We ran r2SCAN meta-GGA on Sc3Pd2Mg (P4/mmm) (constrained to the Sc3Pd2Zn lattice) (remark: doubtful: the average over energy may be far from the value at the Fermi level itself, and can even change the other way) and found that its DOS near EF (about ±0.2 eV) is 0.589 states/eV per atom. We ran DFT-LDA on Pt3Au2Cu (P-3m1) and found that its DOS near EF (about ±0.2 eV) is 0.561 states/eV per atom. We ran LAK on BaCaZn2Ge2 (P-3m1) and found that its DOS near EF (about ±0.2 eV) is 0.152 states/eV per atom. When ZrTiSi (I4/mmm) (under biaxial strain of +1.2% in the (001) plane) is calculated with v2-sregTM, the DOS near EF (about ±0.2 eV) is 1.019 states/eV per atom. When Ge7C (Amm2) is calculated with SOGGA, the DOS near EF (about ±0.2 eV) is 0.138 states/eV per atom. We ran BLYP on BaPtZn2Si (I4mm) and found that its DOS near EF (about ±0.2 eV) is 0.425 states/eV per atom. When Mo2Si (I4/mcm) is calculated with HSE03, the DOS near EF (about ±0.2 eV) is 0.612 states/eV per atom. We ran MS1 on La2GaZn2Ge (P-6m2) and found that its DOS near EF (about ±0.2 eV) is 0.947 states/eV per atom. We ran HSE06 hybrid DFT on NbPt3 (Pm-3m) (constrained to the NbIr3 lattice) and found that its DOS near EF (about ±0.2 eV) is 0.873 states/eV per atom and its ⟨vF⟩ is 4.515 10⁵ m/s. We ran r2SCAN+D3(BJ) on Hf2ZrSeTe5 (P3m1) (at 8 GPa) and found that its DOS near EF (about ±0.2 eV) is 0.253 states/eV per atom. When Pd5SnSe2 (I4/mmm) (under biaxial strain of +1.5% in the (001) plane) is calculated with rVV10, the DOS near EF (about ±0.2 eV) is 0.514 states/eV per atom, the strain-induced change in total energy is 2.807 meV per atom and the mean in-plane normal stress in the tension-positive convention is 1.366 GPa. When AgBiTe2 (R-3m) is calculated with DFT (PBEsol), the DOS near EF (about ±0.2 eV) is 0.183 states/eV per atom, the ⟨vF⟩ is 5.782 10⁵ m/s, the GH is 20.79 GPa, the Young's modulus (Voigt–Reuss–Hill average) is 55.82 GPa, the C11 is 87.45 GPa and the C12 is 43.07 GPa. We ran BEEF-vdW on Hf3Al2B4 (R32) (+1.6% [1-100] uniaxial strain) and found that its DOS near EF (about ±0.2 eV) is 0.135 states/eV per atom, its strain-induced change in total energy is 2.778 meV per atom and its uniaxial stress (+ tensile, − compressive) is 4.419 GPa. When MnCoPtNi (Pmmm) (under biaxial strain of +1.5% in the (001) plane) is calculated with DFT (PBEsol), the DOS near EF (about ±0.2 eV) is 1.185 states/eV per atom, the ⟨vF⟩ is 2.577 10⁵ m/s, the spin polarization P close to the Fermi level is 25.97 %, the highest spin magnetic moment among all atomic sites is 2.928 Bohr magnetons, the strain-induced change in total energy is 5.639 meV per atom and the mean in-plane normal stress in the tension-positive convention is 4.796 GPa. When SrAlPt2Sn (I-4m2) is calculated with DFT-LDA, the DOS near EF (about ±0.2 eV) is 0.461 states/eV per atom. We ran DFT (PBEsol) on Rh2PdZn3 (P4/mmm) and found that its DOS near EF (about ±0.2 eV) is 0.419 states/eV per atom, its GH is 77.61 GPa, its Young's modulus (Voigt–Reuss–Hill average) is 204.8 GPa, its C11 is 250.2 GPa, its C12 is 160.0 GPa and its C13 is 156.1 GPa. We ran SCAN on Au4AgIn (C2/m) (-1.6% [001] uniaxial strain) and found that its DOS near EF (about ±0.2 eV) is 0.288 states/eV per atom. We ran DFT-LDA on TlP (I4/m) (at 1 GPa) and found that its DOS near EF (about ±0.2 eV) is 0.323 states/eV per atom. We ran HSE06 hybrid DFT on LaTi2Ir3 (P4/mmm) (remark: doubtful) and found that its DOS near EF (about ±0.2 eV) is 0.131 states/eV per atom. We ran DFT-LDA on Ti2CN (Cmc2_1) (remark: doubtful: the average over energy may be far from the value at the Fermi level itself, and can even change the other way) and found that its DOS near EF (about ±0.2 eV) is 0.729 states/eV per atom. When TiP-type ZrAs (at 10 GPa) is calculated with DFT-LDA, the DOS near EF (about ±0.2 eV) is 0.265 states/eV per atom. When ZrNiSb (P6_3mc) is calculated with r2SCAN+rVV10, the DOS near EF (about ±0.2 eV) is 0.435 states/eV per atom. We ran DFT-LDA on Pt2Ge (P63/mmc) and found that its DOS near EF (about ±0.2 eV) is 0.478 states/eV per atom. We ran rSCAN on Sr4CdCuP2As2 (Pm) and found that its DOS near EF (about ±0.2 eV) is 0.387 states/eV per atom. We ran OFR2 on Ti2NbAu (Fm-3m) and found that its DOS near EF (about ±0.2 eV) is 0.624 states/eV per atom and its ⟨vF⟩ is 2.988 10⁵ m/s. When Ta2W2Nb (I4mm) is calculated with optB88-vdW, the DOS near EF (about ±0.2 eV) is 0.842 states/eV per atom. When NbW3 (Immm) (at 8 GPa) is calculated with HSE06 hybrid DFT, the DOS near EF (about ±0.2 eV) is 0.297 states/eV per atom and the ⟨vF⟩ is 9.317 10⁵ m/s. We ran BEEF-vdW on ordered PtSe1.5Te0.5 (P3m1) and found that its DOS near EF (about ±0.2 eV) is 0.274 states/eV per atom. When β-ZrSi (Cmcm) (under biaxial strain of +1% in the (010) plane) is calculated with HISS, the DOS near EF (about ±0.2 eV) is 0.209 states/eV per atom, the strain-induced change in total energy is 3.996 meV per atom and the mean in-plane normal stress in the tension-positive convention is 3.602 GPa. We ran BEEF-vdW on Hf2Ti2C3 (I4/mmm) (constrained to the Hf2Mo2C3 lattice) and found that its DOS near EF (about ±0.2 eV) is 0.452 states/eV per atom. When LiScCuAl (F-43m) (constrained to the LiScAuAl lattice) is calculated with WC, the DOS near EF (about ±0.2 eV) is 0.189 states/eV per atom and the ⟨vF⟩ is 3.146 10⁵ m/s. When SrAl2GaGe (Imm2) is calculated with HSE06 hybrid DFT, the DOS near EF (about ±0.2 eV) is 0.245 states/eV per atom.